When Mg4Rh4PbSi3 in I4mm, No. 107 is calculated with PET-MAD-S 1.6 (machine-learned potential), the E_f is -0.57 eV per atom.
When Ni2In3 in P-3m1, No. 164 is calculated with PET-OMat-S (machine-learned potential), the lowest ω_opt(Γ) (< 0 if imaginary) is 102.2 1/cm.
We ran DFT (PBEsol) on Sr4Br7Cl in Pm and found that its average electron effective mass is 0.33 m_e.
When TiPdGe in P-6m2, No. 187 is calculated with hybrid DFT (HSE06) (remark: doubtful: it includes the strain energy of another functional's geometry), the E_f is -0.75 eV per atom.
When Au2Ge2BiSb in Pm, No. 6 (-0.5% strain applied along the [001] axis) is calculated with hybrid DFT (HSE06) (remark: doubtful: it relaxed to a cell whose proportions differ from the given one's by over 8%), the DOS within ~0.2 eV of EF is 0.397 states/eV per atom, the strain energy Es is 0.119 meV/atom and the uniaxial normal stress (compression negative) is -0.272 GPa.
When Hf8Rh2AgAu in I4/mmm (-3% biaxial strain in the (110) plane, other dimensions held) is calculated with DFT-LDA, the DOS within ~0.4 eV of EF is 0.590 states/eV per atom.
We ran PET-MAD-S 1.6 (machine-learned potential) on kotulskite (PdTe) in P63/mmc (-1.2% biaxial strain in the (10-10) plane) and found that its strain energy Es is 1.935 meV/atom and its mean biaxial stress (tension positive) is -1.153 GPa.
When Hg3ZnSeS2Te in Cm is calculated with r2SCAN+D3(BJ)-ATM, the volume per atom is 27.0 Å³ per atom.
When L12 Ag3In (shear strain of +5.4% between the [110] and [001] directions) is calculated with DFT-LDA (remark: without LO-TO splitting), the highest phonon wavenumber at q = 0 (without LO–TO splitting) is 173 1/cm.
When LaPdMnGe2 in I-4m2, No. 119 ((110) plane strained biaxially by +1%) is calculated with DFT-LDA, the DOS within ~0.2 eV of EF is 0.583 states/eV per atom, the spin polarization near the Fermi level is -3.95 % and the largest on-site spin moment is 3.337 μB.
We ran MACE-MPA-0 (machine-learned potential) on hexagonal niobium diboride (shear strain of +3.6% between the [11-20] and [0001] directions) and found that its strain energy Es is 9.676 meV/atom and its shear stress τ is 9.014 GPa.
We ran HISS+SOC on LuAuSi in P63mc, No. 186 (lattice parameters set to LaAuSi values) (remark: doubtful) and found that its calculated bandgap energy is 0.00 eV.
When AgH3NBr in P21/m, No. 11 is calculated with TM, the E_f is -0.39 eV per atom.
When Ni5Au in P4/mmm, No. 123 is calculated with hybrid DFT (HSE06), the largest on-site spin moment is 1.117 μB.
We ran PBEsol+DMFT on Ca2VNi2 in C2/m, No. 12 and found that its maximum dynamically screened moment of a d shell in the paramagnetic state is 2.802 μB and its largest instantaneous d-shell magnetic moment is 3.170 μB.
We ran DFT (PBEsol) on RhZn2Al in I-4m2 and found that its ρ × λ (directional average) is 12.77 10⁻¹⁶ Ω m², its in-plane ρ0 × λ (⊥ c) is 11.22 10⁻¹⁶ Ω m², its ρ0 × λ (∥ c) is 17.66 10⁻¹⁶ Ω m² and its VRH Poisson's ratio is 0.310.